Simulation summary

According to BLYP, the (11-20) face of gold aluminum telluride (AuAlTe2) (P3m1, No. 156) (8.8-Å-thick slab) (remark: doubtful: it includes the strain energy of another functional's geometry) has a γ_surf of -0.2 J/m2.